Simulation summary

Compound  Symmetry  System  Functional  Remark  Result
Al3Se3S  R-3m  -  GGA-PBEsol  -  bulk modulus 72 GPa
tetragonal Mg4CrSTe4  I-4  -  r²SCAN  -  formation energy -0.95 eV/atom
tetragonal V8Zn  I4/mmm  -  PET-OMat-S (machine-learned potential)  without LO-TO splitting  highest zone-center phonon frequency 277 cm-1
triclinic Pd2Au8InSn  P-1  (001) biaxial strain, ε = -0.75%  r²SCAN  -  volume 17.7 Å³/atom